First-principles data

At the PBE+SOC level, ZrMoN$_2$ (space group P$\bar{3}$m1, no. 164) shows a density of states N(E) averaged over approximately E$_F$ ± 0.2 eV of 0.328 states/eV per atom and a ⟨v$_F$⟩ of 3.435 10⁵ m/s.
According to GGA-PBEsol, RuRh (space group C2, no. 5) (-0.5% (010) biaxial strain) has a density of states N(E) averaged over approximately E$_F$ ± 0.2 eV of 0.928 states/eV per atom, a strain energy of 1.510 meV per atom and a half-trace of the in-plane stress tensor (compression negative) of -3.333 GPa.
According to DFT-LDA, SiSn (space group I$\bar{4}$m2, no. 119) has a density of states N(E) averaged over approximately E$_F$ ± 0.2 eV of 0.388 states/eV per atom and a ⟨v$_F$⟩ of 12.68 10⁵ m/s.
At the GGA-PBEsol level, beta′-TaRu (-2% (001) biaxial strain) shows a density of states N(E) averaged over approximately E$_F$ ± 0.2 eV of 1.002 states/eV per atom and a ⟨v$_F$⟩ of 5.104 10⁵ m/s.